Calculated properties

crystal & symmetry & theory & volume per atom [Å^3/atom] \\
\hline
RbHg2InTe4 & I222 & PET-MAD-S 1.6 (machine-learned potential) & 39.7 \\